rev-vdW-DF2 run on substitutional F at the Ti site 1.8 Å below the Si-terminated C54-TiSi₂(111) surface, indexed with a < b < c, F off-site after relaxation (remark: the clean surface is partly reconstructed; metastable, as the impurity lies lower away from the site) finished: height of F above the clean surface's top atoms = 0.03 Å, displacement of F from the lattice site = 2.40 Å, distance from F to the nearest Si = 1.76 Å, Bader charge of F = -0.89 e, largest displacement of a host atom = 1.02 Å
RPBE + a wind-force scattering model run on orthorhombic rhodium silicide (space group Pnma), exchange of a host Rh atom with a neighboring Rh vacancy, migration path of 2.84 Å, initial-to-final site vector (-0.5, 0, -0.1) in crystal coordinates (remark: the same calculation in r2SCAN missed its lab check; may be far off, as the crystal has few carriers; the calculated sign isn't robust; its sign is often wrong in transition metals) finished: electron-wind coefficient K, the wind's effective charge times the resistivity (negative if pushed along the electron flow) (current along the jump) = 19 μΩ cm
RPBE//rev-vdW-DF2 run on step SiH₄* + Cl* → SiH₃* + HCl* on the Si-terminated (112) facet of the tetragonal phase of WSi₂ finished: activation barrier from the separately adsorbed reactants = 1.68 eV
ωB97X-D3(BJ) run on gaseous TeCl(NEtMe), name: chloro(ethylmethylamido)tellurium finished: Te-Cl distance = 2.367 Å, Te-N distance = 1.953 Å, Cl-Te-N angle = 102 degrees
HSE06-D3(BJ)//r2SCAN+rVV10 run on Si(110) surface with all other surface sites capped by H, reaction AsH3(g) → AsH2* + H* (dissociative adsorption) at two top atoms that surface each other across a trough (bare Si and bare Si), periodic surface cell, 1.25 nm² (remark: not checked against measurements) finished: adsorption energy before reaction (negative if bound) = -0.37 eV, reaction energy (from the separated reactants to the product) = -2.81 eV
optB88-vdW//rev-vdW-DF2 run on the reaction Si(CH3)3* → Si(CH3)2* + CH3* on Ni(111) (remark: not checked against measurements) finished: reaction energy (each species adsorbed separately) = -0.11 eV
detailed balance with unit sticking on r2SCAN+rVV10//rev-vdW-DF2 run on Ru(0001) with adsorbed RuF₃ (remark: the same calculation in rev-vdW-DF2 missed its lab check on binding energies; some starts fell apart, so it may be short-lived) finished: log10 of the desorption rate constant in s⁻¹ (200 °C) = -28.4, log10 of the desorption rate constant in s⁻¹ (300 °C) = -20.2, log10 of the desorption rate constant in s⁻¹ (400 °C) = -14.4
LAK on r2SCAN geometries run on amorphous InGaZnO_x (In/Ga/Zn molar ratio 3/2/1), H atom (neighbours Ga at 1.76 Å (which has 2 O), In at 2.00 Å (5 O), In at 2.35 Å (5 O); nearest O at 2.55 and 2.72 Å) at an O vacancy holding one H (charge 0; as H on metal; the missing O was bonded to 2 In and 1 Ga; nearest metals Ga at 1.9 Å, In at 2.0 Å, In at 2.3 Å, Ga at 3.3 Å and Zn at 3.4 Å) (remark: not checked against measurements; a learned potential made the glass; it may ionize in a larger cell; this form is never the stable one in HSE06) finished: isotropic ¹H hyperfine coupling = 71.9 MHz, principal ¹H hyperfine value (smallest in size) = 66.4 MHz, principal ¹H hyperfine value (middle in size) = 67.1 MHz, principal ¹H hyperfine value (largest in size) = 82.1 MHz